Calculated properties

Compound; Symmetry; Method; Result
cordierite (Al4Mg2O18Si5); -; DFT-r2SCAN; "root-mean-square displacement of Mg along one axis at 0 K 0.051 Å; root-mean-square displacement of Al along one axis at 0 K 0.044 Å; root-mean-square displacement of Si along one axis at 0 K 0.040 Å; root-mean-square displacement of O along one axis at 0 K 0.058 Å"
orthorhombic Ba2Br2O; Ibam, no. 72; r2SCAN+rVV10; "root-mean-square displacement of Ba along one axis at 0 K 0.042 Å; root-mean-square displacement of O along one axis at 0 K 0.063 Å; root-mean-square displacement of Br along one axis at 0 K 0.054 Å"
cubic AgSc5Te8; F-43m, no. 216; r2SCAN+rVV10; "root-mean-square displacement of Ag along one axis at 0 K 0.048 Å; root-mean-square displacement of Sc along one axis at 0 K 0.051 Å; root-mean-square displacement of Te along one axis at 0 K 0.042 Å"
trigonal O6SnTeZn; P321, no. 150; DFT-r2SCAN; "root-mean-square displacement of Zn along one axis at 0 K 0.044 Å; root-mean-square displacement of Sn along one axis at 0 K 0.030 Å; root-mean-square displacement of Te along one axis at 0 K 0.028 Å; root-mean-square displacement of O along one axis at 0 K 0.053 Å"
triclinic GeNa4O4; P-1, no. 2; DFT-r2SCAN; "root-mean-square displacement of Na along one axis at 0 K 0.064 Å; root-mean-square displacement of Ge along one axis at 0 K 0.037 Å; root-mean-square displacement of O along one axis at 0 K 0.061 Å"
hexagonal Ag5F12Mg3; P-62m, no. 189; DFT-r2SCAN; "root-mean-square displacement of Ag along one axis at 0 K 0.050 Å; root-mean-square displacement of Mg along one axis at 0 K 0.053 Å; root-mean-square displacement of F along one axis at 0 K 0.066 Å"
6H-perovskite Ba3MgO9Sb2; -; DFT-r2SCAN; "root-mean-square displacement of Ba along one axis at 0 K 0.037 Å; root-mean-square displacement of Mg along one axis at 0 K 0.050 Å; root-mean-square displacement of Sb along one axis at 0 K 0.029 Å; root-mean-square displacement of O along one axis at 0 K 0.060 Å"
orthorhombic B2Fe3O6; Pnnm, no. 58; r2SCAN+U; "root-mean-square displacement of Fe along one axis at 0 K 0.043 Å; root-mean-square displacement of B along one axis at 0 K 0.052 Å; root-mean-square displacement of O along one axis at 0 K 0.055 Å"
rhombohedral Ca4O6Ru; R-3c, no. 167; DFT-r2SCAN; "root-mean-square displacement of Ca along one axis at 0 K 0.047 Å; root-mean-square displacement of Ru along one axis at 0 K 0.030 Å; root-mean-square displacement of O along one axis at 0 K 0.058 Å"
cubic AgCu4Er; F-43m, no. 216; DFT-r2SCAN; "root-mean-square displacement of Er along one axis at 0 K 0.033 Å; root-mean-square displacement of Cu along one axis at 0 K 0.043 Å; root-mean-square displacement of Ag along one axis at 0 K 0.040 Å"
double perovskite CuO6Sr2W; -; DFT-r2SCAN; "root-mean-square displacement of Sr along one axis at 0 K 0.042 Å; root-mean-square displacement of Cu along one axis at 0 K 0.039 Å; root-mean-square displacement of W along one axis at 0 K 0.027 Å; root-mean-square displacement of O along one axis at 0 K 0.060 Å"
tetragonal Fe3Se4V; P-4, no. 81; DFT-r2SCAN; "root-mean-square displacement of Fe along one axis at 0 K 0.050 Å; root-mean-square displacement of V along one axis at 0 K 0.042 Å; root-mean-square displacement of Se along one axis at 0 K 0.045 Å"